First-principles data

Crystal, Space group, System, Functional, Remark, Result
HfZrO₄, Cmmm, Ca_Hf, HSE06 hybrid DFT, -, Ca–O nearest-neighbour bond length for charge +1 2.12 angstrom; magnitude of the Ca displacement from its lattice site for defect charge +1 0.35 angstrom; Ca–O nearest-neighbour bond length for charge -2 2.22 angstrom; magnitude of the Ca displacement from its lattice site for defect charge -2 0.00 angstrom
ferroelectric LiNbO₃, R3c, Ca_Nb, r2SCAN meta-GGA, -, Ca–O nearest-neighbour bond length for charge +1 2.20 angstrom; magnitude of the Ca displacement from its lattice site for defect charge +1 0.15 angstrom; Ca–O nearest-neighbour bond length for charge -3 2.19 angstrom; magnitude of the Ca displacement from its lattice site for defect charge -3 0.02 angstrom
MgZnO2, Pmc21, "Ca on Mg's site, an ordered alloy", DD-RSH-CAM, this charge state isn't settled, Ca–O nearest-neighbour bond length for charge +2 2.12 angstrom; magnitude of the Ca displacement from its lattice site for defect charge +2 0.64 angstrom